Computed values

At the DD-PBE0 on HSE06 geometries level, a pair made of boron substituting for silicon and interstitial fluorine in 4H-CSi (4H polytype, charge -1, spin 1/2, on the quasi-cubic site of Si, about C1 symmetry, nucleus: C with 3 Si at 1.80 to 1.83 Å and 1 F at 1.90 Å, with the most spin) (remark: this charge is never the stable one) shows an isotropic ¹³C hyperfine coupling constant of 64.6 MHz, a dipolar part of the ¹³C hyperfine interaction, (A∥ − A_iso)/2 of 56.4 MHz and a net unpaired spin inside the atomic Voronoi polyhedron of 0.582 electrons. According to DD-PBE0 on HSE06 geometries, a manganese substitutional in diamond (C) (charge 0, spin 1/2, about D2d symmetry, nucleus: C with 4 C at 1.51 to 1.55 Å, 2.56 Å from the atom with the most spin, mean of 8 alike) has an isotropic ¹³C hyperfine coupling constant of 4.93 MHz, a dipolar part of the ¹³C hyperfine interaction, (A∥ − A_iso)/2 of 1.40 MHz and a net unpaired spin inside the atomic Voronoi polyhedron of 0.004 electrons.